First-principles data

Task: estimate the LDA result for a neutral 180° domain wall in SnS-type monolayer SnGeTe₂ with Ge and Te on top and Sn and Te at the bottom (wall initially placed between two atomic rows, two walls per 6-cell supercell) (remark: not checked against measurements; the wall may be at a saddle, and functionals differ widely).
Answer: σ_DW (negative if stripe domains are more stable) 14.97 meV/Å and maximum polar displacement between domain walls normalized to the single-domain value 0.54